TaMo2 in Fmmm, (100) surface, 4.8 Å film by r²SCAN+SOC -> workfunction 3.97 eV
ilmenite-type MgSnO3 in R-3, (0001) surface, 9.3 Å film by SevenNet-l3i5 (machine-learned potential) -> surface energy per unit area 0.85 J m-2
2H-SnS2 in P-3m1, sheet, 4 layers by revPBE+D3(BJ) -> calculated minimum direct band gap 1.647 eV [measured: bulk SnS2 (CdI2 type (C6), P-3m1): smallest direct gap = 2.88 eV (direct transition, optical absorption)]
C3 Nb1 Ta2 (100) in C2/m, thickness t = 13.3 Å by PBE -> average DOS within approximately ±0.2 eV of the Fermi level 0.265 states/eV per atom
Ag1 P2 S6 Sc1 in P-31c, substitutional calcium on the scandium site, substituted fraction x = 1/4 by r²SCAN+D3(BJ) -> lattice constant a 6.177 Å, length of lattice vector c 12.88 Å, ⟨dNN⟩ (dopant site, 6-fold coordination) 2.802 Å, relative change in volume per atom 1.208 %
C1 Hf1 N3 Zr3 in P3m1, substitutional phosphorus on the carbon site, substituted fraction x = 1/4 by PBEsol -> average DOS within approximately ±0.4 eV of the Fermi level 0.269 states/eV per atom
Al1 As3 Ga2 (010) in Imm2, thickness t = 12.1 Å by LDA (remark: doubtful: it includes the strain energy of another functional's geometry) -> surface energy per unit area 0.78 J m-2
BiInSb2Te6 in Cm, sheet, 1 layer by LDA (remark: doubtful) -> electron affinity (EA) 4.93 eV